## Sr2Pt3Sn4Ge (P-4m2, No. 115)
DFT (r2SCAN) results
volume per atom: 24 Å³/atom

## CuCrW2O8 (C2/c)
r2SCAN+U results
abs(m_spin) on Cr (SOC): 2.42 μ_B

## NaLi2PuCl6 (R3, No. 146)
r2SCAN+U results
net magnetization: 0.5 μ_B/atom

## CdBiSb (P-1), 121Sb Mössbauer spectrum
r2SCAN+rVV10 results
Sb IS vs. InSb: -1.97 mm/s
quadrupole coupling eQV_zz at the Sb site: 5.75 mm/s
principal EFG component V_zz at the Sb site: -13.1 ×10²¹ V/m²
antimony electric field gradient (EFG) asymmetry parameter: 0.32

## K2LiVF6 (Fm-3m, No. 225)
hybrid DFT (HSE06) results
calculated energy band gap: 3.5 eV

## YFeNi (Imma, No. 74)
DFT (r2SCAN) results
plasma frequency: 3.60 eV
r.m.s. Fermi speed: 3.33 ×10⁵ m/s
ρ_0 × λ: 13.7 ×10⁻¹⁶ Ω m²
plasma frequency along the direction where it is lowest: 3.47 eV
Drude plasma energy (maximum over directions): 3.68 eV
figure of merit ρλ along the optimal transport axis: 12.6 ×10⁻¹⁶ Ω m²

## Au2Al2Sn (I4/mmm, No. 139)
DFT (r2SCAN) results
unscreened free-carrier plasma energy ħω_p: 8.10 eV
lowest principal unscreened plasma frequency: 6.88 eV
position of the lowest plasmon resonance: 12.98 eV
−ε′/ε″ (633 nm): 0.88
absorptance averaged over the solar spectrum in the opaque limit: 23 %
luminous transmittance of a 10 nm thick film: 17 %

## Ag2Ni3F8 (C2/m)
r2SCAN+U results
depth of the opposite-spin VBM below the overall VBM: 0.07 eV
conduction band edge splitting ΔE_c between spin channels: 0.11 eV

## Li3NpV2S6 (C2/m)
DFT (r2SCAN) results
⟨V_Bader⟩(Li): 3.7 Å3
⟨V_Bader⟩(Np): 18.2 Å3
⟨V_Bader⟩(V): 10.4 Å3
⟨V_Bader⟩(S): 26.8 Å3

## TmWO4Cl (P-1, No. 2)
r2SCAN shifted to the HSE06 gap results
remark: 4f levels left out
optical absorption edge at 1 μm⁻¹ (direct transitions only): 5.18 eV
calculated blueshift of the absorption onset from the bandgap: 0.45 eV
optical absorption edge at 10 μm⁻¹ (direct transitions only): 5.74 eV
linear absorption coefficient (direct transitions, 589 nm): 0.00 per μm
limiting efficiency of a 0.5-micrometre-thick solar cell based on the direct absorption spectrum: 0.0 %

## ZrTaCo2Ir2Zn2 (P-4m2, No. 115)
DFT (r2SCAN) results
CIE L*: 75
a* coordinate in CIELAB color space: -3
CIELAB b*: 3
C*_ab: 4

## Mg3Au2Zn2 (Cmmm, No. 65)
DFT (r2SCAN) results
elastic constant C44: 20.4 GPa
elastic constant C55: 38.9 GPa
elastic constant C66: 47.8 GPa

## PdPtAl (Pnma)
DFT (r2SCAN) results
Fermi-level DOS including spin-orbit effects: 0.34 per eV per atom

## Y4US7 (Cm, No. 8)
DFT (r2SCAN) results
Fermi-level DOS including spin-orbit effects: 0.10 per eV per atom

## Na2CeAcSe4 (P2/m, No. 10)
r2SCAN+rVV10 results
Se 4p electron count per atom (filled states): 4.8
band center ε_4p − E_VBM of occupied Se states: -2.57 eV

## YPt2Cu3 (Imm2, No. 44)
DFT (r2SCAN) results
CIE L*: 81
a* coordinate in CIELAB color space: 0.00
CIELAB b*: 3
C*_ab: 3

## LaMnC (P4/nmm, No. 129)
r2SCAN+rVV10 results
saturation magnetisation μ_0M_s: 0.39 T
P(E_F): -28 %

## Fe5Co3 (Pmmm, No. 47)
DFT (r2SCAN) results
shear modulus μ: 116 GPa
E-modulus: 291 GPa
negative ratio of transverse to axial strain: 0.26
theoretical density: 8.29 g/cm³
bulk modulus of elasticity: 200 GPa
universal anisotropy index A^U: 0.42

## MnRhAu2 (P4/mmm, No. 123)
DFT (r2SCAN) results
abs(m_spin) on Mn (SOC): 4.24 μ_B
abs(m_spin) on Rh (SOC): 0.21 μ_B

## Ti2W5 (R-3m, No. 166)
DFT (r2SCAN) results
Fermi-level DOS including spin-orbit effects: 0.80 per eV per atom
binding energy per atom relative to free atoms (SOC included): 6.80 eV/atom

## ZnSnP2 (zinc tin phosphide) (P-4m2, No. 115)
r2SCAN + SOC results
SO split-off energy: 0.080 eV
valence-band spin splitting: 0.00 meV
spin-orbit-induced spin splitting in the conduction band: 0.00 meV
k-linear conduction-band spin-splitting coefficient: 0.11 eV Å

## La2WC3 (Cmce)
r2SCAN + SOC results
valence-band spin splitting: 0.00 meV
valence-band spin-splitting strength α_v: 0.00 eV Å
spin-orbit-induced spin splitting in the conduction band: 0.00 meV
k-linear conduction-band spin-splitting coefficient: 0.00 eV Å

## ZnAl8 (I4/mmm)
DFT (r2SCAN) results
CIE L*: 95
a* coordinate in CIELAB color space: -2
CIELAB b*: -1
C*_ab: 2

## MgPd5Te (P4/mmm, No. 123)
DFT (r2SCAN) results
ΔH_f: -0.5 eV/atom